{"compound": "monoclinic HfO₂", "system": "Re at the Hf position, overall spin moment 1 μB when the defect charge is -2, 0 μB when it is -3, metastable arrangement when it is -2", "method": "HSE06 + one-dimensional multiphonon theory", "remark": "one charge is never the lowest (negative U); such values missed their lab check badly, and real capture can be far faster", "direct multiphonon capture cross-section at 300 K (electron capture at charge -2) [cm²]": 1.9e-18, "direct multiphonon capture cross-section at 150 K (electron capture at charge -2) [cm²]": 1.5e-19, "direct multiphonon capture cross-section at 450 K (electron capture at charge -2) [cm²]": 5.7e-18, "direct multiphonon capture coefficient at 300 K (electron capture at charge -2) [cm³/s]": 1.8e-11, "activation energy of the capture cross-section near 300 K (electron capture at charge -2) [eV]": 0.08}